Relaxed structures from a DFT study of a Ge vacancy near the interface of HfO2/SiO2 on Si0.75Ge0.25(001) strained to Si

They can include metastable forms and reference structures, such as a clean host or a free molecule. Learned potentials proposed many of the starting structures, and made any amorphous part.

A periodic cell (Ge21H4Hf33O130Si100, charge +1, net moment 1 μB), relaxed in r2SCAN:
288
Lattice="10.8885 0 0 0 10.8885 0 1.0626 -0.3853 38.1647" pbc="T T T"
Si 1.496 1.514 0.138
O 2.9 2.364 0.085
Si 2.313 6.917 0.19
O 8.671 7.911 0.191
Si 9.718 9.191 0.216
Si 4.048 3.537 0.271
Si 7.514 1.625 0.478
Si 9.221 3.34 0.47
Si 7.474 6.906 0.618
Si 0.733 8.309 1.433
Si 3.133 5.28 1.611
Si 8.636 10.81 1.624
Si 5.642 2.426 1.676
Ge 8.509 5.164 1.742
Ge 0.159 2.576 1.78
Ge 5.825 8.088 1.792
Si 10.078 6.773 2.865
Si 4.133 0.922 3.013
Ge 1.643 4.043 3.011
Si 2.053 9.772 2.972
Si 6.975 3.892 3.107
Si 4.414 6.641 3.067
Ge 7.195 9.585 3.063
Si 9.861 1.154 3.2
Ge 8.596 8.044 4.322
Ge 3.017 2.561 4.369
Si 8.442 2.595 4.435
Si 0.317 5.416 4.409
Si 3.082 8.128 4.354
Si 5.768 5.341 4.476
Si 0.464 10.77 4.451
Si 5.694 10.8 4.453
Si 1.698 6.767 5.717
Si 9.934 9.412 5.741
Si 7.079 1.268 5.779
Si 4.381 3.968 5.752
Si 9.838 4.004 5.762
Si 7.18 6.709 5.778
Si 4.435 9.387 5.839
Si 1.679 1.285 5.869
Ge 3.03 5.373 7.121
Ge 8.504 10.776 7.105
Ge 5.719 2.618 7.161
Si 0.302 2.659 7.181
Si 8.519 5.367 7.161
Ge 0.321 8.037 7.169
Si 5.817 8.052 7.187
Si 3.081 10.814 7.178
Si 9.835 1.278 8.527
Si 1.654 4.029 8.543
Ge 7.105 4.029 8.544
Si 4.436 6.696 8.54
Si 4.396 1.27 8.593
Si 9.833 6.702 8.586
Si 7.152 9.433 8.553
Ge 1.682 9.465 8.554
Si 5.81 -0.069 9.918
Si 11.141 -0.092 9.909
Si 3.049 2.703 9.899
Si 0.313 5.361 9.946
Ge 3.079 8.07 9.948
Si 8.481 8.087 9.947
Ge 8.455 2.603 9.951
Si 5.737 5.364 9.956
Si 1.648 1.311 11.133
Si 9.799 4.026 11.279
Si 1.663 6.718 11.325
Si 7.086 6.741 11.287
Si 4.482 9.472 11.275
Si 7.096 1.251 11.398
Si 4.406 4.018 11.365
Si 9.801 9.455 11.358
Ge 3.063 0.019 12.503
Ge 11.144 2.571 12.545
Si 3.07 5.446 12.703
Ge 8.431 5.387 12.695
Ge 5.776 8.106 12.742
Si 11.199 8.092 12.684
Si 8.43 -0.112 12.797
Si 5.754 2.639 12.769
Ge 1.643 3.994 13.879
Si 1.736 9.519 13.874
Si 9.844 1.243 14.068
Si 4.373 1.254 14.089
Si 9.832 6.77 14.081
Si 7.065 4.027 14.164
Si 4.315 6.845 14.179
Ge 7.114 9.443 14.343
Si 2.713 2.43 15.234
Si 11.004 5.133 15.239
Si 0.621 0.1 15.29
Si 8.787 2.894 15.331
Si 5.909 5.692 15.442
Si 3.335 8.701 15.371
Si 5.14 10.339 15.409
Si 8.328 7.761 15.619
O 1.65 1.292 15.733
O 9.903 4.019 15.8
O 7.149 6.665 15.88
H 0.889 5.738 16.343
O 3.101 3.253 16.576
O 8.238 2.133 16.669
O 11.249 10.168 16.689
H 5.396 -0.12 16.814
O 5.144 5.379 16.848
O 2.546 8.598 16.841
O 8.96 8.038 17.109
Si 1.331 9.305 17.686
O 6.533 3.551 17.995
Si 2.628 3.338 18.122
O 10.067 5.867 18.14
Si 7.896 2.69 18.152
O 1.108 3.942 18.248
Si 5.35 4.623 18.255
Si 9.834 7.456 18.358
O 11.275 8.191 18.382
O 2.704 1.859 18.741
O 9.264 3.429 18.659
O 3.871 4.172 18.779
Si 10.537 4.456 18.81
O 1.985 10.227 18.845
O 7.437 1.501 19.121
O 5.964 5.551 19.431
Si 2.067 0.727 19.683
O 9.038 7.711 19.777
O 0.559 1.251 20.025
O 6.646 10.078 20.136
Si 7.516 0.55 20.411
O 10.735 4.729 20.381
O 9.111 0.262 20.597
O 2.91 0.564 21.046
Si 6.363 5.189 20.96
Si 10.381 1.036 21.197
O 7.809 4.543 21.252
Si 9.189 7.992 21.372
Hf 5.969 8.81 21.464
O 5.253 4.166 21.593
O 6.342 6.666 21.654
O 10.338 8.978 21.741
O 7.055 1.222 21.798
O 3.224 5.772 21.822
O 10.014 2.425 22.036
Hf 9.701 4.476 21.977
O 4.113 8.251 22.037
O 9.313 6.59 22.24
O 7.835 8.564 22.182
O 2.813 3.158 22.318
Si 3.857 4.377 22.347
O 1.516 7.711 22.308
O 11.042 0.302 22.486
Si 2.981 7.202 22.523
O 5.381 10.285 22.732
Hf 3.102 1.058 22.95
O 11.256 4.837 23.305
Hf 0.664 9.254 23.276
Hf 7.55 6.65 23.47
O 2.555 9.971 23.453
Hf 6.543 0.876 23.684
O 4.867 1.979 23.725
O 1.551 1.848 23.901
O 3.806 4.61 24.008
O 6.431 5.033 23.984
Hf 10.397 1.571 24.092
O 8.822 4.887 24.107
O 8.37 2.015 24.155
O 3.311 7.223 24.202
O 5.846 7.638 24.179
Hf 1.806 3.859 24.334
Hf 4.408 9.212 24.273
O 11.418 7.857 24.815
O 10.581 -0.251 24.88
Hf 10.384 6.062 24.885
O 8.677 7.479 24.934
Hf 4.996 5.955 25.134
O 6.164 10.184 25.059
O 3.662 0.386 25.207
Hf 7.467 3.635 25.169
O 10.945 3.102 25.411
O 1.33 5.511 25.628
O 6.539 1.709 25.698
Hf 4.495 2.244 25.859
O 2.668 3.047 26.065
O 5.545 4.051 26.095
Hf 2.108 7.354 26.16
O 3.663 8.811 26.175
O 6.632 6.333 26.488
O 3.711 6.057 26.664
O 8.546 9.808 26.674
O 9.731 6.035 26.76
Hf 6.77 -0.192 26.914
Hf 8.242 7.63 26.926
Hf 10.466 10.467 26.928
O 1.394 0.817 27.004
O 1.228 9.164 27.015
Hf 2.968 10.522 27.036
O 7.937 3.806 27.071
O 9.858 1.495 27.202
Hf 0.876 2.756 27.308
O 4.63 0.951 27.505
O 6.428 8.881 27.73
Hf 6.449 4.971 28.042
O 1.881 6.938 28.221
O 9.923 7.986 28.162
O 7.196 1.19 28.357
O 10.326 3.965 28.37
Hf 8.811 2.548 28.538
O 2.175 3.826 28.48
O 4.841 3.739 28.619
Hf 3.321 5.502 28.637
O 7.968 6.218 28.702
Hf 9.897 5.908 28.893
O 5.147 6.451 29.016
O 2.731 9.759 29.006
O 10.555 10.37 29.017
Hf 11.672 8.558 29.114
Hf 5.523 1.936 29.358
O 0.838 1.921 29.487
Hf 5.667 8.392 29.541
O 7.228 3.529 29.573
O 5.324 10.559 29.829
O 3.65 1.583 30.05
O 10.993 7.002 30.275
O 9.204 1.939 30.441
Hf 2.256 3.02 30.366
O 2.805 5.158 30.53
O 7.279 8.232 30.523
Hf 10.817 0.542 30.707
Hf 3.514 10.433 30.667
O 9.445 4.723 30.931
O 0.883 9.423 31.022
O 4.329 8.559 31.086
O 5.78 2.57 31.413
Hf 7.841 3.322 31.556
O 1.866 0.933 31.714
O 0.944 3.746 31.847
Si 7.619 8.474 32.08
O 3.423 3.452 32.239
Si 10.479 4.588 32.156
O 7.006 4.995 32.333
Hf 11.073 7.95 32.266
O 9.822 0.106 32.403
O 2.297 7.288 32.409
O 9.081 7.92 32.363
O 7.376 10.033 32.417
Hf 2.42 5.255 32.584
Si 4.75 2.664 32.676
O 7.787 1.778 32.793
O 11.155 5.904 32.789
O 6.426 7.676 32.938
O 3.075 9.919 32.895
Si 8.353 0.295 33.039
O 4.165 1.182 33.038
Si 2.636 0.573 33.122
O 4.622 6.036 33.096
Hf 3.929 8.044 33.123
O 9.615 3.782 33.314
Si 6.258 6.037 33.271
O 5.375 3.342 34.031
O 11.113 8.759 34.091
O 1.76 0.978 34.379
O 2.38 5.195 34.55
O 8.227 0.071 34.662
O 6.97 5.988 34.772
Si 9.814 3.556 34.953
O 3.286 7.646 34.996
O 11.385 3.097 35.203
O 9.149 7.554 35.442
Si 1.825 2.139 35.513
O 8.707 2.511 35.461
O 3.408 2.595 35.489
Si 5.049 2.753 35.529
Si 10.699 8.15 35.507
O 6.126 1.507 35.625
Si 2.334 6.441 35.567
Si 7.747 1.21 35.695
O 9.324 4.959 35.66
Si 8.295 6.214 35.67
O 11.686 6.909 35.818
H 6.517 8.685 36.617
O 10.846 9.187 36.78
O 5.41 3.635 36.865
O 1.65 1.45 36.959
O 2.732 5.853 37.037
O 8.076 0.677 37.182
O 7.576 6.447 37.25
H 10.735 3.438 37.324
O 4.728 7.252 37.685
Si 6.26 7.724 37.707

A periodic cell (Ge21H4Hf33O130Si100, charge +2), relaxed in r2SCAN:
288
Lattice="10.8885 0 0 0 10.8885 0 1.0626 -0.3853 38.1647" pbc="T T T"
Si 1.393 1.696 0.126
O 2.78 2.548 0.135
O 8.168 8.104 0.149
H 1.762 0.26 0.247
Si 3.925 3.721 0.245
Si 9.32 9.245 0.231
Si 7.405 1.73 0.446
Si 7.039 6.969 0.363
Si 9.049 3.49 0.451
Si 1.918 7.312 0.61
Si 3.918 9.982 1.03
O 2.49 8.956 1.382
Si 5.536 2.556 1.618
Si 2.996 5.46 1.627
Si 10.792 7.935 1.585
Si 8.4 -0.011 1.662
Ge 10.877 2.661 1.726
Ge 8.085 5.257 1.686
Ge 5.465 8.157 1.685
Si 4.23 0.936 2.801
Ge 1.521 4.068 2.948
Si 1.472 9.056 2.907
Si 9.617 6.511 2.994
Ge 7.012 9.46 3.021
Si 9.749 1.173 3.141
Si 6.818 3.868 3.113
Si 4.34 6.636 3.131
Ge 2.909 2.479 4.221
Si 0.335 10.702 4.327
Si 8.321 2.56 4.426
Si 0.149 5.306 4.433
Si 2.905 7.967 4.437
Ge 8.366 7.976 4.395
Si 5.597 10.782 4.408
Si 5.636 5.275 4.527
Si 4.225 3.87 5.707
Si 9.808 9.353 5.685
Si 1.581 1.202 5.753
Si 6.978 1.204 5.758
Si 9.699 3.923 5.788
Si 1.518 6.641 5.768
Si 7 6.653 5.844
Si 4.269 9.384 5.777
Si 0.199 2.561 7.145
Ge 5.602 2.555 7.144
Ge 2.891 5.257 7.141
Ge 8.398 10.724 7.101
Si 8.394 5.314 7.189
Si 5.63 8.031 7.18
Ge 11.063 7.991 7.174
Si 2.95 10.781 7.158
Si 9.737 1.208 8.511
Si 1.524 3.927 8.547
Ge 6.976 3.967 8.537
Si 4.293 6.636 8.522
Ge 1.56 9.419 8.53
Si 7.02 9.377 8.532
Si 4.278 1.219 8.579
Si 9.706 6.656 8.597
Si 2.941 2.639 9.917
Si 11.09 5.303 9.948
Ge 2.953 8.019 9.949
Si 11.033 10.74 9.925
Si 5.7 10.772 9.917
Ge 8.352 2.546 9.954
Si 5.617 5.32 9.96
Si 8.351 8.04 9.953
Si 1.546 1.246 11.14
Si 9.69 3.976 11.276
Si 1.553 6.668 11.323
Si 6.973 6.689 11.288
Si 4.375 9.412 11.262
Si 6.991 1.2 11.396
Si 4.298 3.971 11.367
Si 9.685 9.405 11.356
Ge 2.962 -0.04 12.532
Ge 11.053 2.523 12.568
Ge 8.323 5.338 12.721
Si 2.974 5.41 12.713
Si 11.094 8.048 12.69
Si 5.661 2.602 12.776
Ge 5.677 8.062 12.765
Si 8.333 10.732 12.809
Ge 1.55 3.961 13.88
Si 1.635 9.463 13.891
Si 4.283 1.211 14.086
Si 9.754 1.194 14.076
Si 9.74 6.726 14.079
Si 6.969 3.976 14.184
Si 4.218 6.803 14.195
Ge 7.026 9.402 14.351
Si 0.541 0.064 15.325
Si 2.635 2.408 15.254
Si 10.921 5.101 15.256
Si 8.706 2.848 15.357
Si 3.248 8.667 15.395
Si 5.059 10.311 15.424
Si 5.827 5.657 15.477
Si 8.262 7.722 15.65
O 1.564 1.272 15.723
O 9.819 3.985 15.783
O 7.079 6.628 15.866
H 0.812 5.714 16.347
O 3.05 3.238 16.572
O 8.187 2.091 16.694
O 11.193 10.145 16.722
H 5.323 -0.148 16.825
O 5.077 5.372 16.884
O 2.484 8.58 16.861
O 8.908 7.997 17.121
Si 1.28 9.29 17.733
O 6.522 3.566 17.973
Si 2.598 3.314 18.138
O 10.025 5.841 18.142
Si 7.867 2.682 18.182
O 1.082 3.93 18.24
Si 5.327 4.611 18.294
Si 9.787 7.426 18.387
O 11.227 8.161 18.391
O 2.677 1.821 18.712
O 9.252 3.405 18.651
O 3.85 4.132 18.791
Si 10.515 4.44 18.834
O 1.944 10.212 18.871
O 7.385 1.509 19.145
O 5.951 5.542 19.452
Si 2.057 0.719 19.712
O 9.006 7.705 19.794
O 0.562 1.265 20.051
O 6.657 10.077 20.157
Si 7.517 0.552 20.434
O 10.736 4.727 20.388
O 9.12 0.289 20.58
Si 6.396 5.203 20.983
O 2.924 0.568 21.052
Si 10.379 1.053 21.223
O 7.843 4.547 21.234
Si 9.21 8.009 21.389
Hf 5.993 8.824 21.512
O 5.293 4.177 21.617
O 6.393 6.686 21.657
O 10.388 8.976 21.707
O 7.08 1.232 21.818
O 3.265 5.781 21.848
Hf 9.72 4.489 22.013
O 4.135 8.26 22.034
O 10.032 2.446 22.054
O 9.334 6.605 22.246
O 7.874 8.596 22.214
O 2.86 3.167 22.334
O 1.545 7.712 22.331
Si 3.899 4.387 22.379
O 11.021 0.305 22.509
Si 3.014 7.212 22.546
O 5.38 10.322 22.75
Hf 3.152 1.068 22.966
O 11.297 4.852 23.311
Hf 0.69 9.264 23.284
Hf 7.588 6.684 23.501
O 2.575 9.984 23.461
Hf 6.578 0.895 23.708
O 4.909 2.011 23.738
O 1.59 1.852 23.903
O 3.847 4.622 24.037
O 6.467 5.064 23.991
Hf 10.437 1.583 24.132
O 8.864 4.912 24.115
O 8.411 2.034 24.168
O 3.354 7.244 24.222
O 5.879 7.673 24.175
Hf 1.84 3.87 24.35
Hf 4.433 9.24 24.299
O 11.467 7.879 24.832
O 10.637 -0.239 24.903
Hf 10.44 6.086 24.898
O 8.738 7.511 24.94
O 6.212 10.205 25.066
O 3.707 0.403 25.198
Hf 7.505 3.661 25.172
Hf 5.031 5.981 25.159
O 11.006 3.126 25.429
O 1.387 5.534 25.635
O 6.58 1.735 25.707
Hf 4.539 2.279 25.864
O 2.713 3.075 26.09
O 5.591 4.077 26.108
Hf 2.156 7.372 26.195
O 3.709 8.834 26.197
O 6.696 6.359 26.476
O 3.767 6.088 26.708
O 8.605 9.843 26.687
O 9.805 6.082 26.773
Hf 6.826 -0.161 26.919
Hf 8.312 7.659 26.934
O 1.446 0.853 27.015
O 1.278 9.19 27.032
Hf 10.525 10.495 26.953
Hf 3.011 10.555 27.041
O 8.001 3.842 27.058
O 9.922 1.528 27.196
Hf 0.954 2.8 27.345
O 4.671 0.992 27.503
O 6.495 8.888 27.691
Hf 6.511 5.009 28.045
O 9.982 8.025 28.196
O 7.262 1.232 28.343
O 1.937 6.98 28.26
O 10.39 4.004 28.36
Hf 8.878 2.586 28.519
O 2.24 3.901 28.529
O 4.902 3.79 28.64
Hf 3.385 5.568 28.718
O 8.036 6.251 28.694
Hf 9.968 5.945 28.919
O 5.242 6.484 29.025
O 2.751 9.825 29.009
O 10.62 10.421 29.04
Hf 0.833 8.602 29.15
Hf 5.601 1.999 29.349
O 0.927 1.976 29.508
Hf 5.799 8.415 29.514
O 7.303 3.563 29.555
O 5.425 10.583 29.779
O 3.743 1.634 30.068
O 11.069 7.037 30.315
O 9.277 1.984 30.431
Hf 2.345 3.077 30.41
O 7.432 8.281 30.476
O 2.903 5.216 30.628
Hf 3.622 10.484 30.618
Hf 10.899 0.592 30.729
O 9.565 4.79 30.889
O 4.4 8.567 30.981
O 0.914 9.461 31.063
O 5.851 2.622 31.4
Hf 7.94 3.34 31.535
O 1.953 0.994 31.721
O 1.054 3.78 31.883
Si 7.733 8.506 32.043
Si 10.583 4.623 32.121
O 7.065 5.033 32.191
O 3.493 3.489 32.31
Hf 11.177 7.965 32.306
O 9.89 0.194 32.432
O 2.404 7.308 32.444
O 9.179 7.954 32.392
O 7.459 10.06 32.371
Si 4.845 2.707 32.677
Hf 2.538 5.301 32.741
O 7.799 1.802 32.785
O 6.497 7.703 32.846
O 3.224 9.959 32.758
O 11.251 5.899 32.861
Si 8.399 0.332 33.024
Hf 4.107 8.092 33.004
Si 2.761 0.584 33.089
O 4.275 1.226 33.063
O 4.726 6.064 33.092
O 9.671 3.714 33.173
Si 6.375 6.054 33.191
O 5.455 3.413 34.027
O 11.216 8.77 34.145
O 1.894 0.871 34.39
O 8.224 0.084 34.642
O 7.187 5.965 34.606
Si 9.918 3.501 34.808
O 2.651 5.52 34.763
O 3.505 8.019 34.914
O 11.496 3.064 35.04
Si 1.889 2.103 35.439
O 8.806 2.503 35.401
O 9.577 4.939 35.444
O 3.446 2.62 35.453
Si 5.084 2.826 35.507
O 9.318 7.478 35.47
O 6.177 1.609 35.647
Si 8.462 6.113 35.593
Si 10.795 8.187 35.569
Si 7.784 1.25 35.654
Si 2.644 6.869 35.665
O 1.078 7.157 36.03
O 1.619 1.513 36.911
O 5.341 3.735 36.851
O 10.738 9.246 36.854
O 7.76 5.992 37.066
O 8.091 0.721 37.153
O 3.306 6.805 37.205
H 10.623 3.541 37.304

A periodic cell (Ge21H4Hf33O130Si100, charge +2), relaxed in r2SCAN:
288
Lattice="10.8885 0 0 0 10.8885 0 1.0626 -0.3853 38.1647" pbc="T T T"
O 2.877 2.413 0.132
Si 1.44 1.675 0.201
Si 2.318 6.913 0.173
O 8.667 7.916 0.197
Si 9.724 9.185 0.2
Si 4.075 3.56 0.272
Si 7.51 1.612 0.468
Si 9.193 3.354 0.456
Si 7.473 6.905 0.604
Si 0.732 8.298 1.418
Si 3.146 5.297 1.613
Si 8.646 10.809 1.612
Si 5.656 2.435 1.677
Ge 8.51 5.175 1.759
Ge 5.825 8.091 1.779
Ge 0.087 2.663 1.863
Si 10.088 6.775 2.852
Si 2.038 9.78 2.936
Si 4.158 0.933 2.995
Ge 1.677 4.065 3.032
Ge 7.2 9.581 3.047
Si 6.972 3.902 3.11
Si 4.42 6.658 3.068
Si 9.838 1.148 3.217
Ge 8.605 8.046 4.316
Si 3.074 8.146 4.34
Ge 3.049 2.559 4.377
Si 8.429 2.603 4.446
Si 0.309 5.426 4.417
Si 0.474 10.775 4.442
Si 5.704 10.796 4.444
Si 5.77 5.355 4.48
Si 1.7 6.78 5.71
Si 9.936 9.422 5.731
Si 7.07 1.267 5.78
Si 4.39 3.986 5.763
Si 9.835 4.011 5.763
Si 7.184 6.72 5.776
Si 4.43 9.397 5.828
Si 1.683 1.292 5.861
Ge 3.034 5.384 7.126
Ge 8.505 10.776 7.107
Si 3.082 -0.067 7.177
Ge 5.72 2.622 7.169
Si 0.308 2.665 7.177
Si 8.518 5.375 7.165
Ge 0.318 8.048 7.167
Si 5.816 8.06 7.182
Si 9.834 1.287 8.518
Si 1.652 4.039 8.54
Ge 7.105 4.037 8.546
Si 4.438 6.71 8.54
Si 4.391 1.278 8.595
Si 9.831 6.714 8.584
Si 7.146 9.439 8.55
Ge 1.682 9.472 8.551
Si 5.808 -0.062 9.92
Si 11.139 -0.086 9.912
Si 3.047 2.712 9.902
Si 0.312 5.369 9.945
Si 8.478 8.095 9.949
Ge 8.458 2.606 9.958
Si 5.737 5.372 9.961
Ge 3.08 8.077 9.953
Si 1.641 1.321 11.13
Si 9.794 4.04 11.278
Si 1.657 6.728 11.322
Si 7.082 6.753 11.289
Si 4.477 9.483 11.276
Si 7.09 1.26 11.398
Si 4.402 4.029 11.366
Si 9.793 9.466 11.357
Ge 3.058 0.028 12.513
Ge 11.14 2.58 12.554
Ge 8.425 5.395 12.706
Si 3.065 5.457 12.706
Si 11.193 8.099 12.684
Si 8.423 -0.105 12.802
Si 5.75 2.65 12.771
Ge 5.772 8.117 12.752
Ge 1.637 4.007 13.879
Si 1.729 9.524 13.873
Si 4.37 1.265 14.091
Si 9.838 1.25 14.067
Si 9.829 6.78 14.083
Si 7.058 4.034 14.169
Si 4.307 6.856 14.181
Ge 7.108 9.453 14.349
Si 2.707 2.442 15.241
Si 11.002 5.142 15.25
Si 0.615 0.103 15.297
Si 8.781 2.898 15.341
Si 3.326 8.712 15.379
Si 5.136 10.353 15.418
Si 5.899 5.7 15.453
Si 8.326 7.767 15.63
O 1.644 1.298 15.721
O 9.9 4.026 15.791
O 7.145 6.672 15.868
H 0.889 5.748 16.349
O 3.09 3.266 16.576
O 8.234 2.132 16.67
O 11.244 10.171 16.689
H 5.393 -0.103 16.82
O 2.535 8.602 16.837
O 5.133 5.392 16.852
O 8.957 8.042 17.112
Si 1.324 9.309 17.696
O 6.526 3.556 17.969
Si 2.62 3.343 18.129
O 10.063 5.868 18.131
Si 7.886 2.694 18.157
O 1.099 3.947 18.242
Si 5.346 4.625 18.26
Si 9.828 7.455 18.367
O 11.269 8.192 18.381
O 9.256 3.435 18.65
O 2.699 1.859 18.731
O 3.866 4.176 18.778
Si 10.53 4.46 18.815
O 1.984 10.232 18.841
O 7.418 1.51 19.122
O 5.969 5.548 19.43
Si 2.067 0.732 19.687
O 9.029 7.707 19.778
O 0.559 1.255 20.022
O 6.645 10.077 20.129
Si 7.512 0.549 20.409
O 10.729 4.735 20.381
O 9.111 0.268 20.575
O 2.915 0.565 21.041
Si 6.364 5.188 20.963
Si 10.377 1.037 21.192
O 7.809 4.539 21.247
Si 9.186 7.992 21.375
Hf 5.968 8.812 21.464
O 5.253 4.164 21.588
O 6.345 6.667 21.651
O 10.34 8.976 21.727
O 7.06 1.215 21.8
O 3.224 5.769 21.817
O 10.011 2.425 22.031
Hf 9.697 4.474 21.983
O 4.114 8.247 22.033
O 9.31 6.59 22.24
O 7.834 8.567 22.183
O 2.815 3.154 22.315
Si 3.857 4.374 22.345
O 1.516 7.709 22.3
O 11.033 0.298 22.48
Si 2.981 7.198 22.518
O 5.376 10.285 22.73
Hf 3.106 1.055 22.951
O 11.256 4.835 23.302
Hf 0.663 9.25 23.268
O 2.553 9.968 23.447
Hf 7.548 6.65 23.471
Hf 6.543 0.871 23.685
O 4.868 1.978 23.727
O 1.55 1.843 23.895
O 3.805 4.607 24.006
O 6.431 5.03 23.981
Hf 10.396 1.567 24.088
O 8.822 4.882 24.102
O 8.369 2.013 24.153
O 3.309 7.219 24.197
O 5.845 7.635 24.178
Hf 1.806 3.854 24.331
Hf 4.405 9.208 24.269
O 11.418 7.852 24.808
Hf 10.385 6.057 24.882
O 8.678 7.475 24.934
O 10.582 10.633 24.876
Hf 4.995 5.951 25.131
O 6.162 10.178 25.056
O 3.66 0.382 25.203
Hf 7.466 3.631 25.167
O 10.945 3.097 25.407
O 1.329 5.505 25.626
O 6.539 1.703 25.699
Hf 4.496 2.241 25.859
O 2.667 3.042 26.062
O 5.545 4.047 26.093
Hf 2.107 7.349 26.154
O 3.662 8.806 26.172
O 6.633 6.325 26.486
O 3.71 6.052 26.662
O 8.547 9.802 26.67
O 9.73 6.027 26.758
Hf 6.771 -0.201 26.911
Hf 8.241 7.625 26.924
Hf 10.466 10.461 26.922
O 1.393 0.812 27.005
O 1.226 9.157 27.011
Hf 2.968 10.517 27.029
O 7.936 3.798 27.071
O 9.858 1.49 27.199
Hf 0.874 2.751 27.301
O 4.627 0.945 27.504
O 6.433 8.869 27.727
Hf 6.447 4.963 28.039
O 1.875 6.928 28.217
O 9.922 7.977 28.16
O 7.194 1.179 28.357
O 10.325 3.955 28.372
Hf 8.809 2.539 28.532
O 2.174 3.816 28.48
O 4.838 3.727 28.617
Hf 3.318 5.495 28.629
O 7.968 6.206 28.702
Hf 9.897 5.901 28.884
O 5.145 6.441 29.014
O 2.73 9.745 28.997
O 10.554 10.362 29.015
Hf 11.672 8.551 29.106
Hf 5.52 1.925 29.351
O 0.839 1.912 29.494
Hf 5.67 8.381 29.536
O 7.224 3.517 29.572
O 5.318 10.542 29.823
O 3.651 1.569 30.058
O 10.99 6.997 30.276
O 9.199 1.926 30.44
Hf 2.259 3.01 30.362
O 2.804 5.152 30.528
O 7.281 8.224 30.523
Hf 10.817 0.533 30.702
Hf 3.508 10.416 30.658
O 9.445 4.705 30.943
O 0.895 9.416 31.017
O 4.33 8.544 31.085
O 5.785 2.551 31.417
Hf 7.843 3.306 31.546
O 1.868 0.924 31.725
O 0.952 3.737 31.852
Si 7.622 8.469 32.078
O 3.429 3.445 32.238
Si 10.485 4.576 32.161
O 7.014 4.98 32.337
Hf 11.075 7.939 32.25
O 9.827 0.097 32.406
O 2.3 7.28 32.411
O 9.084 7.918 32.369
O 7.376 10.027 32.419
Hf 2.424 5.248 32.573
Si 4.753 2.656 32.674
O 7.796 1.776 32.809
O 11.159 5.897 32.789
O 6.431 7.666 32.94
O 3.088 9.91 32.9
Si 8.358 0.287 33.036
Si 2.644 0.561 33.123
O 4.166 1.183 33.067
O 4.628 6.024 33.097
Hf 3.937 8.034 33.112
O 9.639 3.768 33.333
Si 6.264 6.026 33.264
O 5.374 3.34 34.033
O 11.128 8.747 34.087
O 1.772 0.955 34.395
O 2.378 5.177 34.548
O 8.233 0.06 34.663
O 6.98 5.977 34.771
Si 9.826 3.543 34.961
O 3.298 7.631 34.999
O 11.395 3.075 35.242
O 9.163 7.541 35.446
Si 1.839 2.122 35.511
O 8.724 2.498 35.486
O 3.415 2.585 35.523
Si 5.058 2.749 35.523
Si 10.714 8.139 35.496
O 6.133 1.505 35.636
Si 2.342 6.427 35.555
Si 7.753 1.201 35.689
O 9.335 4.944 35.678
Si 8.309 6.2 35.656
O 11.698 6.903 35.834
H 6.527 8.683 36.604
O 10.851 9.184 36.773
O 5.418 3.633 36.866
O 1.675 1.414 36.972
O 2.745 5.834 37.03
O 8.071 0.66 37.183
O 7.58 6.442 37.247
H 10.786 3.454 37.343
O 4.736 7.253 37.684
Si 6.27 7.715 37.685
